Calculated properties

Task: estimate the PBEsol result for MgCd4SeS4 (I-4).
Answer: calculated VBM–CBM gap 1.30 eV

Q: What does HISS give for β-As2Te3 (R-3m, no. 166) (-1.6% isotropic strain within the (0001) plane)?
A: The calculated direct gap E_g,dir is 0.738 eV.
In the lab, unstrained As2Te3 (monoclinic, C2/m) shows a band gap of 1.0 eV (0 K).